B3PW91 run on Pb3Sn3S4Se2 in P3m1, -1% uniaxial strain along [0001] finished: calculated band gap = 0.77 eV
AM05 run on B7NP6 in I-4m2, -3.6% uniaxial strain along [001], other dimensions held finished: calculated band gap = 0.34 eV
r²SCAN+D3(BJ)-ATM run on Hg3In3As2PSe3 in Cm, +4.5% biaxial strain in the (010) plane finished: strain energy per atom = 34.03 meV atom⁻¹, average in-plane stress (tensile positive) = 4.226 GPa
DFT (r2SCAN) run on BaCa2Se2S in Imm2 finished: average high-frequency dielectric constant = 4.847, polarization-averaged long-wavelength refractive index = 2.201
HISS run on Ru7Cu in Cmm2 finished: calculated band gap = 0.00 eV
hybrid DFT (HSE06) run on BaZrS3 (barium zirconium sulfide) in C2/m finished: E_form = -2.00 eV per atom
DFT-PBEsol run on Sr2PdAuN in P4/mmm finished: E_form = -0.41 eV per atom
HLE17 run on Pd2Se2IBr3 in Pm, on the lattice of Pd2Te2IBr3 finished: calculated band gap = 0.37 eV
MACE-MPA-0 (machine-learned potential) run on CdSnSb2 in I-42d finished: E_form = -0.04 eV per atom
PBEsol+SOC run on TaTi5C6 in P-3m1 finished: near-Fermi-level density of states (DOS, window half-width ≈ 0.4 eV) = 0.223 states/eV per atom
PBEsol+D3 run on In4Sb3Bi in P-43m finished: mean atomic volume = 35.1 Å3/atom
DFT (r2SCAN) run on Pb2HfZrO6 in Imm2 finished: mean atomic volume = 15.3 Å3/atom